Calculated properties

crystal, symmetry, method, effective mass of electrons [m0]
β-NaN₃, -, LDA, 1.51
ordered Al₀.₂₅Sc₀.₂₅In₀.₅N, "I4̄m2, tetragonal", r2SCAN+rVV10, 0.18